Heusler AlCo2Nb, neutral aluminum-site vacancy (VAl), 32-atom cell / r2SCAN (remark: doubtful: the average over energy may be far from the value at the Fermi level itself, and can even change the other way) / electron spin polarization in an energy window around EF 61.14 %
TiCr2Ag2Se6 in P-31m / PBEsol (remark: doubtful: differences from other cells or methods may come from unequal k-meshes, smearings or other settings) / electron spin polarization in an energy window around EF 17.12 %
VWTa2S8 in P-6m2 / LDA / electron spin polarization in an energy window around EF -2.34 % / maximum local spin moment 0.523 Bohr magnetons
(010) Ni3CoFe2 surface in Cmmm, 5.2 Å film / WC (remark: doubtful) / electron spin polarization in an energy window around EF -68.30 %
(100) Fe2YBSi surface in I4mm, 3.7 Å film / PBEsol (remark: doubtful) / electron spin polarization in an energy window around EF -13.28 %
AlPd3Ni4 in Fmmm / GAM / electron spin polarization in an energy window around EF -58.29 % / maximum local spin moment 0.541 Bohr magnetons
V2Mo2S3Se5 in Pm, niobium atom occupying a molybdenum lattice site (Nb_Mo) (next to 4 S and 2 Se), 1 in 4 / MVS / electron spin polarization in an energy window around EF -16.50 % / maximum local spin moment 0.813 Bohr magnetons
rutile-type RuO2, manganese atom occupying a ruthenium lattice site (MnRu), 1 in 8 / r²SCAN+rVV10 / electron spin polarization in an energy window around EF 9.73 % / maximum local spin moment 2.655 Bohr magnetons